According to HSE06 on r2SCAN+rVV10 geometries, vacancy-compensated Mg-doped Pca2₁ HfO2, Mg on 3.12% of cation sites and vacancies on 1.56% of O sites (in-plane cell vectors of the polar phase's (001) plane scaled by -2% biaxial strain, own orientation of lowest energy, one special quasi-random Hf31MgO63 cell) (remark: not checked against measurements) has a HOMO energy relative to the polar Pca2_1 film, anion-aligned of -0.06 eV and a conduction-band offset relative to the polar Pca21 film (anion-aligned) of -0.04 eV.

At the HSE06 on r2SCAN+rVV10 geometries level, tetragonal (P42/nmc) HfO2 with Ce on 6.25% of the cation sites (clamped to the polar phase's (111) plane at -3% biaxial strain, in its own lowest orientation, one quasi-random Hf30Ce2O64 cell) (remark: not checked against measurements; the tetragonal cell is distorted, and is tetragonal only on average) shows a HOMO energy relative to the polar Pca2_1 film, anion-aligned of -0.14 eV and a conduction-band offset relative to the polar Pca21 film (anion-aligned) of -0.28 eV.

At the HSE06 on r2SCAN+rVV10 geometries level, non-polar orthorhombic (Pbcn) HfO2 (clamped to the polar phase's (101) plane at +1% biaxial strain, in its own lowest orientation) (remark: not checked against measurements) shows a HOMO energy relative to the polar Pca2_1 film, anion-aligned of -0.24 eV and a conduction-band offset relative to the polar Pca21 film (anion-aligned) of 0.07 eV.

According to HSE06 on r2SCAN+rVV10 geometries, antipolar orthorhombic (Pbca) Hf0.5Zr0.5O2 with Ca on 3.12% of the cation sites and compensating vacancies on 1.56% of the O sites (clamped to the polar phase's (001) plane at -3% biaxial strain, in its own lowest orientation, one quasi-random Zr16Hf15CaO63 cell) (remark: not checked against measurements) has a HOMO energy relative to the polar Pca2_1 film, anion-aligned of -0.21 eV and a conduction-band offset relative to the polar Pca21 film (anion-aligned) of 0.08 eV.